Calculated properties

crystal, theory, Reuss bulk modulus at 300 K by r2SCAN [GPa]
L21 MgNi2Sb, "r2SCAN, Reuss's bound at 300 K", 115.2